DFT results

Crystal & System & Functional & Remark & Result \\
\hline
a 2-atom Ag cluster on Si(111), with one CH3 on each top Si atom & lowest form found, unreacted with the surface & GGA-PBEsol & the same calculation in r2SCAN+rVV10 missed its lab check; may include a change of the surface itself & island binding energy per atom with respect to well-separated adatoms (> 0 if bound) 1.00 eV; energy required to detach a single atom from the cluster onto the bare surface as an isolated adatom 2.00 eV; ΔE per atom relative to bulk metal 1.95 eV; cohesive energy per atom of the adsorbed cluster, including its bonding to the surface, vs. free atoms (positive = bound) 1.14 eV \\
pristine TiN (100) facet & Si atom (bonded to 2 H and 2 Cl, and to N of the surface) of intact adsorbed SiH2Cl2, coverage = 0.86/nm2 & PBEsol ΔSCF on r2SCAN+rVV10 geometries & not checked against measurements; at best metastable, as a reacted form is lower & Si 2p3/2 XPS chemical shift vs. Si bonded to 2 H and 2 Cl in SiH$_{2}$Cl$_{2}$ vapor with the adsorbate-free surface's work function added -4.09 eV \\